Computed values

With r²SCAN + transition-state theory with a kT/h prefactor, we obtain for a near-interface Si dangling bond with one O and two Si back-bonds at SiO2-covered Si0.75Ge0.25(001) strained to Si (0.7 Å into the Si0.75Ge0.25 from interface 2, total charge 0, reaction: Si-H + HF → Si-F + H2) (remark: one path at one site in one model; an end point may not be fully relaxed; the products have a lower arrangement; not checked against measurements) a decadic logarithm of the ZPVE-corrected rate constant of the reverse reaction in s⁻¹ at 125 °C of -5.3 and a decadic logarithm of the ZPVE-corrected rate constant of the reverse reaction in s⁻¹ at 400 °C of 2.4.